O diffusing along the Ir(111)/TiN(111) CSL interface (Ti termination), surface cell ratio 16:13, misorientation 13.9°, ε1 = 0.8% and ε2 = 0.8% in TiN | RPBE (remark: the same calculation in r2SCAN missed its lab check; an idealized interface) | Em of interstitial O along [-101]: 1.43 eV | Em of interstitial O along [1-21]: 1.43 eV